formula; space group; case; theory; formation energy from the elements [eV/atom]
Sn4Cu4La7SrO24; #6; -; DFT (r2SCAN); -2.54
tantalum boride Ta54B; #123; NSP calculation; DFT (r2SCAN); 0.00
PtV20Si4C7; #35; -; DFT (r2SCAN); -0.49
Ti20Pt3Ba24GeO72; #156; -; DFT (r2SCAN); -3.16
Zn11GeMo12O48; #5; -; r²SCANh; -1.95
Li8TaNb7O24; R3; -; DFT (r2SCAN); -2.78
Nd4CuTe3; Cmmm; -; DFT (r2SCAN); -1.28
suredaite (SnPbS3); -; -; r²SCAN+rVV10; -0.60
SrFeSbO5; C2/c; -; DFT (r2SCAN); -2.12
Ti3ReRh2 intermetallic; #123; -; DFT (r2SCAN); -0.77
NaGeSb; P63mc; -; DFT (r2SCAN); -0.25
barium zinc indium oxide Ba3Zn5In2O11; #216; -; hybrid DFT (HSE06); -1.90
LiTi2Cl6; P-31m; -; r²SCAN+rVV10; -2.01
manganese palladium silicide MnPd5Si; #123; -; DFT (r2SCAN); -0.54
lithiowodginite (Ta3LiO8); -; -; r²SCAN+rVV10; -3.08
scandium niobium oxide ScNbO4; #15; -; DFT (r2SCAN); -3.34
Hf3SbN; #63; -; DFT (r2SCAN); -1.06
pyrochlore Nb2Hg2O7; -; -; hybrid DFT (HSE06); -1.86
cobalt phosphide CoP2; #14; -; r²SCAN+rVV10; -0.54
La24ThTi11O60; Pm; -; DFT (r2SCAN); -3.68
ordered Hg0.5Cd0.5O; #122; -; DFT (r2SCAN); -0.69
spinel Sc2CdSe4; -; -; r²SCAN+rVV10; -1.62
calcium platinum silicide Ca2PtSi; #11; -; DFT (r2SCAN); -0.86
barium lutetium zinc oxide BaLu2ZnO5; #62; -; DFT (r2SCAN); -3.14
Na2AgGdBr6; P21/c; -; r²SCAN+rVV10; -1.64
Mg2PdCd2 intermetallic; #139; -; DFT (r2SCAN); -0.35
Sr2Ru3O10; C2/m; -; r²SCAN+rVV10; -1.68
zirconium tantalum carbide Zr3Ta2C5; #166; -; DFT (r2SCAN); -0.91
ThNb2N4; Cmcm; -; DFT (r2SCAN); -1.45
SnAu2HgTe3S; #8; -; r²SCAN+rVV10; -0.09
copper zinc gallium telluride CuZn2GaTe4; #121; -; DFT (r2SCAN); -0.45
Sc3AsS; Pnma; -; DFT (r2SCAN); -1.50